Formula & Case & Functional & Remark & I$_{IR}$ lost per cell (one line of equal height) [km/mol] \\
\hline
α-cristobalite SiO2(101) with 4.9 single silanols per nm² & loss peak (mostly the O-H stretch of weakly hydrogen-bonded OH bonded to Si; the higher in wavenumber of 2 such) in the infrared difference spectrum (after less before, reacting groups only, field normal to the surface, 20 cm-1 line width) of the step O-H* + HfBr4 → O-HfBr3* + HBr, 1.6 nm² cell & r2SCAN+rVV10 & not checked against measurements; the product may have lower forms & 3.3 \\
amorphous InGaZnO4 with 6.9 OH per nm² & loss peak (mostly the symmetric C-H stretch of CH3 bonded to N) in the infrared difference spectrum (after less before, reacting groups only, field normal to the surface, 20 cm-1 line width) of the step O-H* + O-SiMe2(NMe2)* → (O)2SiMe2* + HNMe2 (earlier: SiMe2(NMe2)2 binds at O-H and loses NMe2 as HNMe2), 1.2 nm² cell & r2SCAN+rVV10 & not checked against measurements; one small patch, and a learned potential made the glass; the product may have lower forms & 23 \\